DFT results

Ba2MnWO6 [I4/mmm]
functional: PBEsol+DMFT
remark: not the ground state
largest lasting magnetic moment of any d shell in the paramagnetic regime: 4.770 μB
highest instantaneous on-site magnetic moment of the d electrons: 4.793 μB

CoNiCu2 [P2/m], Zn_Cu (next to 2 Co, 6 Cu and 4 Ni), 12.5% Zn-doped
functional: PBEsol+DMFT
largest lasting magnetic moment of any d shell in the paramagnetic regime: 1.125 μB
highest instantaneous on-site magnetic moment of the d electrons: 1.663 μB

FeRu2Sn3 [Imma]
functional: PBEsol+DMFT
largest lasting magnetic moment of any d shell in the paramagnetic regime: 2.527 μB
highest instantaneous on-site magnetic moment of the d electrons: 2.723 μB

ScInMnSe3 [Cmcm], Pb_In, 1 out of 6
functional: PBEsol+DMFT
remark: not the ground state
largest lasting magnetic moment of any d shell in the paramagnetic regime: 4.088 μB
highest instantaneous on-site magnetic moment of the d electrons: 4.169 μB

Heusler FeCo2Ga
functional: PBEsol+DMFT
largest lasting magnetic moment of any d shell in the paramagnetic regime: 2.581 μB
highest instantaneous on-site magnetic moment of the d electrons: 2.786 μB

TiNi7 [Fm-3m], neutral V_Ti, 32 atoms per supercell
functional: PBEsol+DMFT
largest lasting magnetic moment of any d shell in the paramagnetic regime: 0.242 μB
highest instantaneous on-site magnetic moment of the d electrons: 1.617 μB

Fe2Ir3Zn [P4/mmm], (110) surface, 7.6 Å film
functional: PBEsol+DMFT
largest lasting magnetic moment of any d shell in the paramagnetic regime: 2.382 μB
highest instantaneous on-site magnetic moment of the d electrons: 2.697 μB

Ti6CoCu5 [C2/m], (001) face, d_slab = 6.3 Å
functional: PBEsol+DMFT
largest lasting magnetic moment of any d shell in the paramagnetic regime: 0.568 μB
highest instantaneous on-site magnetic moment of the d electrons: 1.772 μB
quasi-particle mass in units of the bare band mass: 1.417